DFT results

wurtzite AlP (P63mc), shear strain of +3.38% between the [11-20] and [0001] directions | AM05 | E_strained − E_unstrained: 2.678 meV per atom | τ: 1.234 GPa
CsPbI3 (Pm-3m), on the lattice of CsPbBr3 | PBE | modulus of rigidity (Hill average): 10.81 GPa | polycrystalline Young's modulus (Hill): 29.33 GPa | elastic stiffness c11: 79.76 GPa | elastic stiffness c12: 11.07 GPa | elastic stiffness c44: 3.66 GPa
Sc2InGaS6 (Cm), biaxial ε∥ = +2%, (001) plane | PET-OMat-S (machine-learned potential) | atomic volume: 23.0 A^3/atom
Cu2ZnSnS3Se (C2) | PBE+D3(BJ) (remark: doubtful: it includes the strain energy of another functional's geometry) | E_f: -0.48 eV per atom
BaAl2HfO6 (R32) | MACE-MPA-0 (machine-learned potential) (remark: without LO-TO splitting) | maximum zone-center phonon frequency (no LO-TO splitting): 739 cm^-1
ZrSnS2Se2 (Cm), +2.4% equibiaxial strain in (100), other strain components zero | r2SCAN+D3(BJ) (remark: doubtful) | density of electronic states g(E) within roughly 0.2 eV on either side of the Fermi level: 0.078 states/eV per atom
RbAlPBr (Cc), +1.5% equibiaxial strain in (100), other strain components zero | PBEsol | theoretical electronic band gap: 1.90 eV
ZrTiTa2Si2 (Amm2), P = 3 GPa | r2SCAN | density of electronic states g(E) within roughly 0.2 eV on either side of the Fermi level: 0.740 states/eV per atom